compound & space group & theory & result \\
\hline
Au$_2$Nb$_3$Ta$_4$ & C2/m & r²SCAN & ρλ along the worst axis 18.0 ×10⁻¹⁶ Ω m² \\
RhIrZn4Ge2 & P-6m2 & r²SCAN & ρλ along the worst axis 83.4 ×10⁻¹⁶ Ω m² \\
FeGa$_2$NiRh$_4$ & P4/mmm & r²SCAN & ρλ along the worst axis 22.7 ×10⁻¹⁶ Ω m²; spin polarization of the current 76 % \\
Ba$_3$Bi$_4$Pt$_2$ & C2/m & r2SCAN+rVV10 & ρλ along the worst axis 159 ×10⁻¹⁶ Ω m² \\
BiPt$_9$Sc$_2$ & P4/mmm & r²SCAN & ρλ along the worst axis 27.7 ×10⁻¹⁶ Ω m² \\
Au$_3$SnY$_2$ & Pmm2 & r²SCAN & ρλ along the worst axis 36.4 ×10⁻¹⁶ Ω m² \\
Mg$_5$Pt$_3$ & C2/m & r²SCAN & ρλ along the worst axis 18.5 ×10⁻¹⁶ Ω m² \\
CaCrNiP$_2$ & I$\bar{4}$m2 & r²SCAN & ρλ along the worst axis 31.7 ×10⁻¹⁶ Ω m²; spin polarization of the current 95 % \\